{"compound": "Ru(0001), with a full layer of H in fcc hollows", "system": "surface Ru atom (bonded to 2 H and 9 Ru; level with the adsorbate-free surface's top heavy atom; one of 2 alike) beside reacted 3-hexyne (turned into C6H11 (with H from the slab, on H and Ru)), coverage 0.99 per nm²", "method": "PBEsol ΔSCF on r2SCAN+rVV10 geometries", "remark": "its lab check passed, but had no case like this; other products may be lower", "Ru 3d5/2 binding energy (referenced to the Fermi level, calibrated to one measured line) [eV]": 279.72, "XPS chemical shift of Ru 3d5/2 from the substrate component [eV]": -0.28}
{"compound": "bare RuAl (110) substrate", "system": "surface Ru atom (bonded to 6 Al and 4 Ru, and to Br of the adsorbate; 0.1 Å above the adsorbate-free surface's top heavy atom; one of 2 alike) beside reacted HBr (split into Br (on Al and Ru) and H (on Ru)), at a coverage of 1.00/nm²", "method": "PBEsol ΔSCF on r2SCAN+rVV10 geometries", "remark": "its lab check passed, but had no case like this; its calibration, in a metal, may not carry over; other products may be lower", "Ru 3d5/2 binding energy (referenced to the Fermi level, calibrated to one measured line) [eV]": 278.71}